Computed values

Compound; Space group; Method; Result
Mg2Ni3Sn; R-3m; r2SCAN meta-GGA; maximum ρλ over the transport axes 23.1 ×10⁻¹⁶ Ω m²
orthorhombic RuBrCl2; Ama2; r2SCAN+rVV10; "maximum ρλ over the transport axes 115 ×10⁻¹⁶ Ω m²; spin polarization of the current -13 %"
orthorhombic WVB3; Cmcm; r2SCAN meta-GGA; maximum ρλ over the transport axes 14.6 ×10⁻¹⁶ Ω m²
rhombohedral GaRhNi2Sc4; R-3m; r2SCAN meta-GGA; maximum ρλ over the transport axes 25.4 ×10⁻¹⁶ Ω m²
tetragonal CrTi2B2; P4/mbm; r2SCAN meta-GGA; maximum ρλ over the transport axes 26.4 ×10⁻¹⁶ Ω m²
tetragonal RuFeCaAs2; I-4m2; r2SCAN meta-GGA; maximum ρλ over the transport axes 66.6 ×10⁻¹⁶ Ω m²
NbAlB4; P6/mmm; r2SCAN meta-GGA; maximum ρλ over the transport axes 24.6 ×10⁻¹⁶ Ω m²
orthorhombic CuRhY2; Amm2; r2SCAN meta-GGA; maximum ρλ over the transport axes 20.5 ×10⁻¹⁶ Ω m²
monoclinic In2LaBa2Sb4; C2/m; r2SCAN+rVV10; maximum ρλ over the transport axes 109 ×10⁻¹⁶ Ω m²
orthorhombic Sc5As2S; Pnma; r2SCAN meta-GGA; maximum ρλ over the transport axes 45.8 ×10⁻¹⁶ Ω m²
trigonal PdRh2Mg6; P-3m1; r2SCAN meta-GGA; maximum ρλ over the transport axes 22.1 ×10⁻¹⁶ Ω m²
orthorhombic CuRhNbTa; Pmmm; r2SCAN meta-GGA; maximum ρλ over the transport axes 8.06 ×10⁻¹⁶ Ω m²